Simulation summary

monoclinic TiTaNbAl9 (Cm) was studied in PBE (remark: doubtful: it includes the strain energy of another functional's geometry), where its mixing energy relative to TiNb2Al9 and TiTa2Al9 in the C2/m structure equals -0.405 meV per atom.